{"formula": "diamond cubic Si", "sg": "Fd3̄m, No. 227", "case": "substitutional gold atom next to hydrogen at an interstitial site, charge 0, spin 1, about Cs symmetry, nucleus: Si with 3 Si at 2.33 to 2.35 Å and 1 Au at 2.36 Å, 2.36 Å from the atom with the most spin", "xc": "PBEsol on HSE06 geometries", "remark": "the ground state is unsure", "atomic spin population (Voronoi partitioning) [electrons]": 0.098}